Simulation summary

According to r2SCAN+rVV10, a free-standing (101) film of 8 cation layers cut from polar orthorhombic (Pca21) ZrO2 (polar axis c, 1×2 cell, with 1 × (O²⁻ added on the positive face and O²⁻ taken off on the negative face) per 74 Å² cell) (remark: not checked against measurements) has an effective coordination number (ECoN) of cation layer 1 from the positive polar face of 4.8, an effective coordination number (ECoN) of cation layer 2 from the positive polar face of 6.4, an effective coordination number (ECoN) of cation layer 3 from the positive polar face of 6.8, an effective coordination number (ECoN) of cation layer 4 from the positive polar face of 6.8, an effective coordination number (ECoN) of cation layer 5 from the positive polar face of 6.8 and an effective coordination number (ECoN) of cation layer 6 from the positive polar face of 6.7.

According to r2SCAN+rVV10, a free-standing (001) film of 8 cation layers cut from polar orthorhombic (Pca21) HfO2 (polar axis c, in-plane lattice relaxed, with areas as cut, bare, faces named by its polarization as cut) (remark: not checked against measurements; the film left that phase as it relaxed, and what it became depends on the search) has an effective coordination number (ECoN) of cation layer 1 from the positive polar face of 4.9, an effective coordination number (ECoN) of cation layer 2 from the positive polar face of 6.3, an effective coordination number (ECoN) of cation layer 3 from the positive polar face of 6.5, an effective coordination number (ECoN) of cation layer 4 from the positive polar face of 6.6, an effective coordination number (ECoN) of cation layer 5 from the positive polar face of 6.6 and an effective coordination number (ECoN) of cation layer 6 from the positive polar face of 6.5.

At the r2SCAN+rVV10 level, a freestanding Hf$_{0.5}$Zr$_{0.5}$O$_{2}$ membrane with ($\bar{1}$01) faces and 8 cation layers, derived from the monoclinic P21/c polymorph (Hf planes alternating with Zr planes, NH$_{3}$ coverage: 3 per 35 Å² cell on each face) (remark: not checked against measurements) shows a CN_eff (cation layer 1 from the surface, two-face average) of 6.2, a CN_eff (cation layer 2 from the surface, two-face average) of 6.8, a CN_eff (cation layer 3 from the surface, two-face average) of 6.7 and a CN_eff (cation layer 4 from the surface, two-face average) of 6.7.

According to r2SCAN+rVV10, an unsupported w-AlN(0001) film (P6_3mc, 6 cation layers) ((2×2) surface cell of 33 Å², F⁻ added to the positive face and H⁺ to the negative face, 2 of each) (remark: not checked against measurements) has an effective coordination number (ECoN) of cation layer 1 from the positive polar face of 3.4, an effective coordination number (ECoN) of cation layer 2 from the positive polar face of 3.9, an effective coordination number (ECoN) of cation layer 3 from the positive polar face of 3.9, an effective coordination number (ECoN) of cation layer 4 from the positive polar face of 3.9, an effective coordination number (ECoN) of cation layer 5 from the positive polar face of 3.9 and an effective coordination number (ECoN) of cation layer 6 from the positive polar face of 3.8.

At the r2SCAN+rVV10 level, a free-standing (100) film of 6 cation layers cut from β (C2/m) Ga2O3 (indexed on a 12.2 × 3.0 × 5.8 Å cell, 2×1 cell, with 1 × (O replaced by 2 F) on each face per 35 Å² cell) (remark: not checked against measurements) shows a CN_eff (cation layer 1 from the surface, two-face average) of 4.3, a CN_eff (cation layer 2 from the surface, two-face average) of 4.9 and a CN_eff (cation layer 3 from the surface, two-face average) of 4.9.

According to r2SCAN+rVV10, free-standing TiO$_{2}$ in the rutile structure (P42/mnm, (100) slab, thickness = 6 cation layers) (3 adsorbed NH$_{3}$ per face in a 2×2 cell (54 Å²)) (remark: not checked against measurements) has a CN_eff (cation layer 1 from the surface, two-face average) of 5.2, a CN_eff (cation layer 2 from the surface, two-face average) of 5.8 and a CN_eff (cation layer 3 from the surface, two-face average) of 5.9.